{"formula": "PdAuCuSn4", "sg": "P2/m", "xc": "HSE12s", "remark": "doubtful: it includes the strain energy of another functional's geometry", "alloy formation enthalpy from the R-3m parent compounds Pd2CuSn4 and Au2CuSn4 [meV atom⁻¹]": -2.164}